Crystal  Symmetry  System  Theory  Cell parameter a [Å]  c [Å]  ρ_calc [g/cm³]  Nearest-neighbor distance averaged over all atoms [Å]  min. Te–1NN distance [Å]  d_max from Te to its first coordination shell [Å]
Sb2Sc3Te  P63/mmc, No. 194  uniaxial [1-100] strain of -1%  r²SCAN  4.145  20.46  5.487  2.907  3.016  3.027